At the PBE level, MgZnSiGeO6 (R3) (+1% uniaxial strain along [0001]) shows a cell length a of 4.905 Å, a c-axis length of 14.04 Å, a density of 4.879 g/cc, an average distance from each atom to its closest neighbor of 1.866 Å, a minimum first-shell distance around Ge of 1.881 Å and a longest Ge bond length in the first coordination shell of 1.971 Å.
At the r2SCAN+rVV10 level, GaIn₃Te₂Se₂ (No. 156) shows an electron effective mass of 0.12 m_e.
At the rVV10 level, ottemannite tin sesquisulfide shows a longest Sn bond length in the first coordination shell of 3.359 Å.
At the PBEsol level, Bi₄Mn₂CdCa (No. 25) shows a density of 8.958 g/cc, an average distance from each atom to its closest neighbor of 2.971 Å, a cell length a of 4.364 Å, a b-axis lattice constant of 4.387 Å and a c-axis length of 10.63 Å.
At the r2SCAN+D3(BJ) level, AlB₃As₄ (No. 44) (under 4.5 GPa pressure) shows a cell length a of 3.465 Å, a b-axis lattice constant of 24.19 Å, a c-axis length of 5.757 Å, a density of 4.944 g/cc, an average distance from each atom to its closest neighbor of 2.060 Å and a minimum first-shell distance around As of 1.892 Å.
According to r2SCAN, NaCl-type cadmium telluride (remark: doubtful) has a density of electronic states g(E) within roughly 0.4 eV on either side of the Fermi level of 0.283 states/eV per atom.
At the PET-MAD-S 1.6 (machine-learned potential) level, ordered GaAs₀.₇₅P₀.₂₅ (No. 8) (-3% biaxial strain parallel to (001)) shows a volume of 21.3 Å³/atom.
According to PBEsol, Ag2NiSn (Pmm2) (+3% biaxial strain in the (001) plane) has a volume of 16.5 Å³/atom.